First-principles data

IrF6 adsorbed on Ir(211) already carrying 7.3 NH adsorbates per square nanometre, simulation cell of 1.09 nm² in the surface plane | r2SCAN+rVV10//rev-vdW-DF2 (remark: the same calculation in rev-vdW-DF2 missed its lab check on clean surfaces; includes a transfer of charge that depends on the cell, and is probably overstated) | adsorption energy (negative if bound) -3.43 eV
MoO2Cl2 adsorbed on Mo(321) already carrying 7.2 CO adsorbates per square nanometre, simulation cell of 1.11 nm² in the surface plane | RPBE//rev-vdW-DF2 (remark: the same calculation in rev-vdW-DF2 missed its lab check on clean surfaces; the layer rearranges into a higher form than its reference, and a lower one may exist; it may split as it lands) | adsorption energy (negative if bound) -2.45 eV